{"formula": "Tl4SbAsBi2", "sg": "I-4", "xc": "MACE-MPA-0 (machine-learned potential)", "average volume per atom [Å³/atom]": 38.1}